Crystal	Functional	Remark	Minimum energy thermochemically required for the reaction at 0 K [eV]
gas-phase DEA reaction COCl2 + e⁻ → CCl2⁻ + O	PBE0-D3(BJ)//ωB97X-D3(BJ)	not checked against measurements	5.56
gas-phase dissociative ionization e⁻ + InMeF2 → InF2 + CH3⁺ + 2 e⁻	CCSD(T)//ωB97X-D3(BJ)	not checked against measurements	12.56
dissociative electron attachment to gas-phase GeH(CF3) producing GeH⁻ and CF3	PBE0-D3(BJ)//ωB97X-D3(BJ)	not checked against measurements	1.33
dissociative electron attachment to gas-phase SiH(NH2) producing SiH⁻ and NH2	PBE0-D3(BJ)//ωB97X-D3(BJ)	not checked against measurements	3.06
gas-phase dissociative electron attachment e⁻ + AlMe(NMe2) → Al(NMe2) + CH3⁻	B2GP-PLYP-D3(BJ)//ωB97X-D3(BJ)	not checked against measurements	1.67
e + SnF(OH) → OH + SnF+ + 2e (dissociative ionization, gas phase)	r²SCAN-D4//ωB97X-D3(BJ)	not checked against measurements	11.41
gas-phase NH2⁺ formation via e⁻ + SnCl(NH2)2 → SnCl(NH2) + NH2⁺ + 2e⁻	ωB97M-V//ωB97X-D3(BJ)	not checked against measurements	12.28
OH⁻ formation from gaseous SiCl3(OH) by electron-induced ion-pair dissociation, leaving SiCl3⁺	ωB97M-V//ωB97X-D3(BJ)	not checked against measurements	11.61